At the r²SCAN level, an ordered alloy with Mn on 1 of 8 Ga sites in GaAs in F-43m (neutral Ga7MnAs8 cell of symmetry F-43m, in tension along [111], other stresses relaxed) shows a lateral strain ε$_{lat}$ normal to the plane containing the load axis and [1$\bar{1}$0] at 15% longitudinal tensile strain of -2.2 %, a lateral strain ε$_{lat}$ normal to the plane containing the load axis and [1$\bar{1}$0] at 16.6% longitudinal tensile strain of -2.3 %, a lateral strain ε$_{lat}$ normal to the plane containing the load axis and [1$\bar{1}$0] at 17.5% longitudinal tensile strain of -2.2 %, a lateral strain ε$_{lat}$ normal to the plane containing the load axis and [1$\bar{1}$0] at 18.8% longitudinal tensile strain of -2.2 % and a lateral strain ε$_{lat}$ normal to the plane containing the load axis and [1$\bar{1}$0] at 20% longitudinal tensile strain of -2.2 %.

According to r²SCAN, the Ti$_{\mathrm{Hf}}$–H$_{\mathrm{i}}$ pair in HfZrO$_{4}$ in Pc (polar orthorhombic phase, Hf and Zr in alternate (001) planes, charge -3, C1 symmetry, local vibrational mode: the 2nd highest of 3) has a harmonic vibrational frequency of 1370 cm-1 and a wavenumber ν̃ in the harmonic approximation for ²H on the defect's H site of 983 cm-1.

At the LDA on r2SCAN+rVV10 geometries level, an isolated slab with 6 metal-atom layers built from bulk ferroelectric Pca21 ZrO$_{2}$ in the (010) orientation (polar c axis, coverage of 2 NH$_{3}$ per 27 Å² on each face) (remark: not checked against measurements) shows an E$_{surf}$ (mean of both faces, relative to the crystal and free NH3 at 0 K) of 0.0 J m-2 and an excess energy over the bulk monoclinic (P21/c) polymorph and free NH$_{3}$ molecules at 0 K of 47.6 meV per cation.

According to r²SCAN, interstitial H next to interstitial H in α-SnO in P4/nmm (charge 0, C4v symmetry, atom: one of the defect's two H, with 1 H as neighbours) has an on-site force constant along the stiffest axis (all other atoms fixed) of 30.4 eV/Å², an on-site IFC (intermediate axis, other atoms fixed) of 1.04 eV/Å², a lowest eigenvalue of the single-atom Hessian (all other atoms frozen) of 1.00 eV/Å² and a H − D isotopic difference in harmonic zero-point vibrational energy (ZPVE) of 60 meV.

According to TASK, H interstitial near the amorphous La$_{2}$O$_{3}$/amorphous SiO$_{2}$ interface (layer: amorphous La$_{2}$O$_{3}$, distance from interface 1: 5.5 Å, bonded atoms: 1 La + 1 O (charge +2), 4 La (charge -1)) (remark: one site in one model; shallow levels aren't counted; includes a wider rearrangement of the stack; its depth differs with its charge) has a stable charge state q at E$_{F}$ = E$_{V}$ (amorphous La$_{2}$O$_{3}$) of 1 e and an equilibrium defect charge in the n-type limit, E$_{F}$ = E$_{C}$ of amorphous La$_{2}$O$_{3}$ of -1 e.

According to DD-r2SCAN, the As$_{\mathrm{Si}}$–N$_{\mathrm{C}}$ pair in 4H-SiC in P6$_{3}$mc (most favourable atomic arrangement for each defect charge) (remark: the pair may not be bound; not checked against measurements) has an algebraically smallest eigenvalue of P$_{ij}$, the elastic dipole tensor, in the +2 charge state with E$_{F}$ at the valence-band edge (positive if the crystal expands) of -6.5 eV, an intermediate principal component of the defect elastic dipole in charge state +2, Fermi energy at the valence-band maximum, positive for a defect that expands the host of 2.3 eV and a largest eigenvalue of the defect force-dipole tensor at charge +2, with the Fermi level at the valence band edge (positive when the defect expands the lattice) of 2.8 eV.

At the r²SCAN level, an O atom (bonded to 2 Ga and 2 Zn; to 2 Ga and 1 Zn without the defect; 2.80 Å from the defect) at an O vacancy with one H 3.6 Å away (charge -1; as H on metal; the missing O was bonded to 1 Ga and 3 Zn; the metals nearest to the vacant site are Zn at 1.2 Å, Ga at 1.6 Å, Zn at 2.4 Å, Ga at 3.0 Å and Ga at 3.5 Å) in amorphous In-Ga-Zn oxide (In:Ga:Zn = 1:3:2) (remark: such values missed their lab check; a learned potential made the glass; metals trap two of the electrons, and in HSE06 such forms are almost never as stable as charge +1) shows a ¹⁷O quadrupolar coupling constant C_Q of -2.94 MHz and an EFG asymmetry parameter η of 0.29.

According to LAK on r2SCAN geometries, an In atom (bonded to 5 O; 3.08 Å from the defect) at an O vacancy (charge +2; the missing O was bonded to 1 In and 3 Zn; nearest metals Zn at 2.2 Å, Zn at 2.2 Å, Zn at 2.3 Å, In at 2.4 Å and Zn at 3.0 Å) in amorphous In-Ga-Zn oxide (In:Ga:Zn = 1:3:6) (remark: such values missed their lab check, which had only other elements; a learned potential made the glass; includes a lasting rearrangement of the glass) has a ¹¹⁵In NMR quadrupolar coupling parameter C_Q of -358 MHz.

According to RPBE//rev-vdW-DF2, the reaction Cu(hfac)* → Cu(CF3C(O)CC(CF3)O)* + H* on Al/Cu-terminated θ-CuAl2(101) (hfac: hexafluoroacetylacetonate) (remark: the barrier may be too low, as DFT didn't follow the whole path) has an intrinsic activation energy of the surface step, from the adsorbed reactant of 1.88 eV.

According to HSE, the Hf$_{\mathrm{Al}}$–S$_{\mathrm{N}}$ pair in w-AlN (charge 0, spin 1, about C3v symmetry, nucleus: Al with 3 N at 1.85 to 1.87 Å and 1 S at 2.19 Å, 3.76 Å from the atom with the most spin, mean of 3 alike) (remark: the isotropic part lacks core polarization) has a ²⁷Al isotropic hyperfine coupling constant of 25.2 MHz and a ²⁷Al dipolar hyperfine coupling b (A$_{∥}$ = a$_{iso}$ + 2b) of 1.96 MHz.

According to HSE06//r2SCAN+rVV10, one gallium atom adsorbed on a 1T-phase ZrS$_{2}$ monolayer (remark: the same calculation in r2SCAN+rVV10 missed its lab check on barriers; the program warned about an electronic state; may depend on the cell and k-mesh) has a hopping diffusion barrier E$_{hop}$ along the lowest-barrier direction of 0.127 eV.

According to RPBE on rescaled r2SCAN geometries, interstitial B in Ta2AlC in P63/mmc (most stable site, B takes a site of C and pushes that atom out, B next to 6 Ta, host C displaced off the lattice sites, B taken from B2H6 with release of H2) (remark: not checked against measurements; the lowest interstitial has a host atom off its site, which may take a high barrier to reach; in the undisturbed crystal it would dissolve less, bind to vacancies more strongly and perhaps move faster) has a solution energy without ZPE correction of 1.10 eV and a solution energy E$_{sol}$ with r²SCAN ZPE of 0.80 eV.